First-principles data

According to DFT-PBEsol, Zn substituting for Si at the (131) twin boundary in C54 TiSi2 (1.37 solute atoms per nm², with a the shortest axis and c the longest) (remark: not checked against measurements) has a lowest segregation energy relative to the same kind of site in bulk TiSi2 (negative if bound) of -0.51 eV.